Simulation summary

monoclinic indium sulphide in Cm, #8, two-dimensional structure, 3 ML | TPSS (remark: doubtful) | effective mass of electrons: 0.40 mₑ
monoclinic PbSn3SeS3 in Cm, #8 | r2SCAN+rVV10 | effective mass of electrons: 0.20 mₑ
rhombohedral YInSe2 in R3m, #160 | PBEsol (remark: doubtful: the gap is so narrow that the bands may be inverted) | effective mass of electrons: 0.36 mₑ
Mo2SSeTe2 in Cm, sheet, 3 layers | r2SCAN+D3(BJ) | effective mass of electrons: 0.65 mₑ
orthorhombic LaTaN2O in Pmc21, #26 | optB88-vdW | effective mass of electrons: 0.66 mₑ
cubic aluminum orthovanadate in Fd-3m, #227 | r²SCAN | effective mass of electrons: 2.87 mₑ
rhombohedral ordered MgHf0.25Zr0.25Ti0.5O3 in R3, #146 | PBEsol | effective mass of electrons: 4.12 mₑ
monoclinic ordered Mg0.5Hg0.5S in Cm, #8 | LDA | effective mass of electrons: 0.15 mₑ